DFT results

We ran PBE on K2TiWO6 [R3m] and found that its mean atomic volume is 13 Å³/atom.
When calcite-type cadmium(II) carbonate (+1.5% (10-10) biaxial strain) is calculated with HSE06@PBE, the calculated minimum direct energy gap is 5.390 eV.
When intermetallic RhCuAl2 [P4/mmm] is calculated with PBE, the mean atomic volume is 13 Å³/atom.
We ran PET-OMAD-S (machine-learned potential) on dinickel germanide [P6_3/mmc] (uniaxially strained by +3% along [0001]) and found that its mean atomic volume is 12 Å³/atom.
When intermetallic TlGaBi2 [P4/mmm] (+2% (001) biaxial strain) is calculated with PBEsol, the a-axis length is 4.806 Å, the cell parameter along the c axis is 4.853 Å, the density ρ is 10.25 g/cc, the mean nearest-neighbour (NN) spacing is 3.398 Å, the min. Tl–1NN distance is 3.398 Å and the longest center-to-vertex distance in the Tl coordination polyhedron is 3.415 Å.
When the niobium titanium oxide NbTi3O8 [C2/m] (uniaxially strained by -1.2% along [100]) is calculated with MACE-MPA-0 (machine-learned potential), the mean atomic volume is 11 Å³/atom.
When ZrTi2NbSi8 [Amm2] is calculated with r2SCAN, the calculated VBM–CBM gap is 0.0 eV.
We ran RPBE on the indium gold chloride In2AuCl3 [P-3m1] and found that its calculated VBM–CBM gap is 1.2 eV.
When LiNbP3O10H [C2] is calculated with PBEsol (remark: doubtful), the DOS near E_F (about ±0.4 eV) is 0.443 states/eV per atom.
When Pb2SnTiO6 [P4mm] is calculated with PBEsol, the density ρ is 8.627 g/cc, the mean nearest-neighbour (NN) spacing is 2.079 Å, the a-axis length is 3.993 Å, the cell parameter along the c axis is 8.175 Å and the average distance from the Sn site to its 5 nearest neighbors is 2.023 Å.
We ran GFN1-xTB (tight binding) on Nb2SSe3 [P3m1] and found that its DOS near E_F (about ±0.2 eV) is 1.507 states/eV per atom.
We ran PBE on intermetallic Ru11Mo [Pmm2] and found that its mean atomic volume is 14 Å³/atom.